Calculated properties

2H-MoS2 (P63/mmc) with As on 6.25% of the S sites (2.3×10²¹ cm⁻³) (bulk layered crystal, periodic array of neutral dopants, at the undoped r2SCAN+rVV10 lattice, no spin-orbit coupling) was studied in r2SCAN on r2SCAN+rVV10 geometries (remark: not checked against measurements; the band is ill-defined at some k-points; the mass is rough, as the band is strongly mixed), where its band velocity relative to the undoped band's (corrected for the array's band folding, at the Fermi surface) equals 0.90.
Within r2SCAN ΔSCF on r2SCAN+rVV10 geometries, a surface Ti atom (bonded to H and 8 Si, and to Ge of the adsorbate; level with the adsorbate-free surface's top heavy atom) beside reacted GeH4 (split into GeH3 (on Si and Ti) and H (on Si and Ti)) on bare C54-TiSi2(001) (coverage 0.64 per nm²) (remark: its lab check passed, but had no case like this; the thin slab distorts; the surface is metastable, as it has a lower form; other products may be lower) is found to have a core-level Ti 2p3/2 binding-energy shift (relative to the substrate's own line) of 0.37 eV, an initial-state part of the Ti 2p3/2 shift (relative to the substrate's own line) of 0.69 eV and a final-state (screening) part of the Ti 2p3/2 shift (relative to the substrate's own line) of -0.32 eV.
The reaction Cl(g) + H* → HCl(g) (abstraction by a radical) at a surface Ge atom next to Ge on Si(001)-(2×1):H (2.36 nm² supercell) was studied in r2SCAN+rVV10 (remark: not checked against measurements), where its reaction energy (from the separated reactants to the separated products) equals -1.38 eV, its reaction energy (from the separated reactants to the adsorbed products, before desorption) equals -1.60 eV and its desorption energy of the gaseous product equals 0.22 eV.
Within DFT (r2SCAN), O-site F in amorphous In-Zn mixed oxide ([In]:[Zn] = 2:1) (E_F = E_C, relative to ½F2 and ½O2, O site with In neighbors at 2.10, 2.18, 2.26 and 2.26 Å in the pristine host) (remark: a learned potential made the glass; not checked against measurements; one site in one model) is found to have a formation energy (charge +1) of -1.76 eV.
An O atom (bonded to 1 H at 0.98 Å and 2 Hf at 2.11 to 2.12 Å; bonded to the added H; 6.4 Å into the amorphous HfO2 from the interface) at interstitial H (charge +1; 5.9 Å into the amorphous HfO2 from the interface) in a stack of amorphous HfO2 on monolayer MoS2 was studied in r2SCAN ΔSCF on HSE06+D3(BJ) geometries (remark: atoms' shifts narrowly missed their lab check; one small model of the interface), where its core-level O 1s binding-energy shift (relative to the same atom without the defect) equals 2.16 eV.
subsurface fluorine occupying an interstitial position in Mo(110) (most favorable subsurface site in the 2.15–4.3 Å depth range for the most weakly adsorbed atom at a coverage of 5.3 F atoms per nm² (3 per supercell), the rest left on the surface) was studied in r2SCAN+rVV10 on rescaled rev-vdW-DF2 geometries (remark: the same calculation in rev-vdW-DF2 missed its lab check on pure metals), where its energy relative to F on the surface equals 5.27 eV.
Within transition-state theory on r2SCAN+rVV10, the reaction O-H* + O-WF5* → (O)2WF4* + HF (later ligand exchange; following O-H* + WF6 → O-WF5* + HF; the grafted W is bonded to one O and one OH of the surface) on amorphous InGaZnO4 with 6.9 OH groups per square nanometer (1.16 nm² supercell) (remark: this method missed its lab check on barriers; one patch of a glass that a learned potential made) is found to have a log10 of the rate constant of crossing the barrier in s⁻¹ (100 °C) of 2.0, a log10 of the rate constant of crossing the barrier in s⁻¹ (200 °C) of 4.4, a log10 of the rate constant of crossing the barrier in s⁻¹ (300 °C) of 5.9 and a log10 of the rate constant of crossing the barrier in s⁻¹ (400 °C) of 6.9.
Within ωB97M-V//ωB97X-D3(BJ), the gas-phase dissociation B(O)H → BH + O (remark: not checked against measurements) is found to have a bond dissociation energy at 0 K of 9.57 eV.
Within scalar-relativistic r2SCAN, an isolated neutral Hf–Ir atom pair (zero of energy at infinitely separated atoms, lowest electronic state obtained) (remark: not checked against measurements; lacks spin-orbit coupling, which matters here) is found to have an interaction energy (1.8 Å apart) of -3.103 eV and an interaction energy (2 Å apart) of -5.904 eV.
the gas-phase reaction Ni(CH2CHCH2)Cp → NiHCp + CH2CCH2 was studied in r2SCAN+rVV10//PBE0-D3(BJ) (remark: not checked against measurements), where its reaction enthalpy at 298 K equals 296.6 kJ/mol.
the aqueous cleavage of the Ge-O bond of Ge(GeH3)3-OH (a cluster model of germanium) by H3PO4 (3 further explicit waters, etchant at 1 mol/L, associative path) was studied in r2SCAN-D4/SMD//B3LYP-D4 (remark: this method missed its lab check), where its Gibbs energy of the reactant complex relative to the separated reactants (25 °C) equals 9.7 kJ/mol, its Gibbs energy of the intermediate relative to the separated reactants (adduct, 25 °C) equals 31.4 kJ/mol, its Gibbs energy of the second transition state relative to the separated reactants (Ge-O breaks, 25 °C) equals 39.4 kJ/mol and its Gibbs energy of the product complex relative to the separated reactants (25 °C) equals -6.4 kJ/mol.
The reaction H* + Cl* → HCl(g) (recombinative desorption) at neighbouring atoms of two dimers in one row (Ge-H and Sn-Cl) on (001)-(2×1) surface of Ge, clean away from the reaction site (2.56 nm² supercell) was studied in transition-state theory on HSE06-D3(BJ)//r2SCAN+rVV10 (remark: r2SCAN+rVV10 missed its lab check on barriers; the products lie above the transition state; the saddle may be that of another motion), where its log10 of the rate constant of crossing the barrier in s⁻¹ (300 °C) equals 2.5, its log10 of the rate constant of crossing the barrier in s⁻¹ (400 °C) equals 4.2 and its log10 of the rate constant of crossing the barrier in s⁻¹ (500 °C) equals 5.5.
the gas-phase dissociative electron attachment e⁻ + Se(SiMe3) → Se + SiMe3⁻ was studied in r2SCAN-D4//ωB97X-D3(BJ) (remark: not checked against measurements), where its thermochemical threshold energy at 0 K equals 2.75 eV.
an isolated neutral Kr–Pb atom pair (zero of energy at infinitely separated atoms, lowest electronic state obtained) was studied in scalar-relativistic CCSD(T) (remark: not checked against measurements; lacks spin-orbit coupling, which matters here), where its interaction energy (1.8 Å apart) equals 13.78 eV, its interaction energy (2 Å apart) equals 6.823 eV, its interaction energy (2.2 Å apart) equals 3.321 eV, its interaction energy (2.4 Å apart) equals 1.553 eV, its interaction energy (2.6 Å apart) equals 0.673 eV and its interaction energy (2.8 Å apart) equals 0.247 eV.
Within r2SCAN + harmonic transition-state theory, interstitial H (H_i) diffusion in B2Zr [P6/mmm] (along [001], the slowest diffusion direction, tunneling neglected) (remark: not checked against measurements) is found to have a log10 of the diffusivity in m²/s (100 °C) of -21.0, a log10 of the diffusivity in m²/s (400 °C) of -14.3, a log10 of the diffusivity in m²/s (800 °C) of -11.1, an activation energy of diffusion (Arrhenius slope at 400 °C) of 1.12 eV and a log10 of the diffusion prefactor D0 in m²/s (400 °C) of -5.9.
Within transition-state theory on ωB97M-V//r2SCAN+rVV10, the reaction O-H* + HfCp(OMe)3 → O-Hf(OMe)3* + CpH (HfCp(OMe)3 = (cyclopentadienyl)trimethoxohafnium) on amorphous SiO2 with 4.1 OH per nm² (1.45 nm² cell, gas at 10 Pa) (remark: r2SCAN+rVV10 missed its lab check on sticking probabilities; one patch of a glass that a learned potential made; the adsorbed and transition states count from slightly different forms of the surface; the reference surface relaxed to a lower form; the slab has a lower form; with estimated vibrations) is found to have a log10 of the net rate per site in s⁻¹, ignoring competing reactions (150 °C) of -2.8, a log10 of the net rate per site in s⁻¹, ignoring competing reactions (250 °C) of -3.3, a log10 of the net rate per site in s⁻¹, ignoring competing reactions (350 °C) of -3.7 and a log10 of the net rate per site in s⁻¹, ignoring competing reactions (450 °C) of -3.9.
Within LAK on r2SCAN geometries, an O atom (bonded to 2 In, 1 Ga and 1 Zn; 2.87 Å from the defect) at interstitial H (charge -1; as a hydroxyl; nearest metals Ga at 2.3 Å, Zn at 2.4 Å, Zn at 2.5 Å, Zn at 2.5 Å and In at 3.1 Å) in non-crystalline In–Ga–Zn oxide with [In]:[Ga]:[Zn] = 1:1:2 (remark: such values missed their lab check; a learned potential made the glass; it may ionize in a larger cell; metals trap two of the electrons, and in HSE06 such forms are almost never as stable as charge +1) is found to have a quadrupole coupling C_Q of ¹⁷O of 1.39 MHz.
gaseous Te(OiPr)2 was studied in PBE0-D3(BJ), where its Te-O distance (centre to ligand) equals 1.943 Å, its intrinsic atomic orbital charge on the central Te equals 0.83 e and its Bader charge on the central Te equals 1.12 e.
Within ωB97M-V//ωB97X-D3(BJ), gaseous Ir(NMe2) (name: (dimethylamido)iridium) is found to have a Ir 6s share of the orbital emptied by vertical ionization of 59 %, a Ir 5d share of the orbital emptied by vertical ionization of 37 % and a root-mean-square radius of the orbital emptied by vertical ionization of 1.6 Å.
the gas-phase reaction GeMe3(NH2) → GeMe2(NH2) + Me was studied in ωB97M(2)//PBE0-D3(BJ), where its bond dissociation enthalpy at 298 K equals 333.2 kJ/mol.
the gas-phase dissociative electron attachment e⁻ + Mg(NH2)(NEt2) → Mg(NH2) + NEt2⁻ was studied in ωB97M-V//ωB97X-D3(BJ) (remark: not checked against measurements), where its thermochemical threshold energy at 0 K equals 2.44 eV.
Within optB88-vdW//rev-vdW-DF2, CH3F on the Ru/Si-terminated CsCl-type RuSi(110) surface (remark: the same calculation in rev-vdW-DF2 missed its lab check) is found to have an adsorption energy (negative if bound) of -0.26 eV and a formation energy (against CH4(g), HF(g) and H2(g)) of 0.81 eV.
A surface Si atom (bonded to 4 Ni and Si, and to P of the adsorbate; 0.1 Å above the adsorbate-free surface's top heavy atom; one of 2 alike) beside reacted PH3 (split into PH2 (on Si) and H (on Si)) on bare NiSi(010), in the setting Pnma, whose b is the shortest axis (coverage 0.89 per nm²) was studied in RPBE ΔSCF on r2SCAN+rVV10 geometries (remark: its lab check passed, but had no case like this; the thin slab distorts; the surface is metastable, as it has a lower form; other products may be lower), where its core-level Si 2p3/2 binding energy (from the Fermi level, calibrated to one measured line) equals 99.57 eV and its core-level Si 2p3/2 binding-energy shift (relative to the substrate's own line) equals -0.11 eV.
One H2O molecule in amorphous SiOCN with 11% H (modelled as Si40O40N18C10H14) (at one cell's bottleneck, in a ring of 10 Si, 3 C, 2 N and 5 O atoms, centred 2.29 Å from the nearest atom of the undisturbed glass, closest contact H to O 1.59 Å) was studied in transition-state theory on r2SCAN+rVV10 (remark: not checked against measurements; the glass is a bond-switching model; may hold only below about 10^1 Pa; for the intact gas, which may also react with the glass; uncertain by an order of magnitude or more; a real film may be far more permeable), where its log10 of the permeability in mol/(m s Pa) (that cell's, dilute gas, 25 °C) equals -18.5.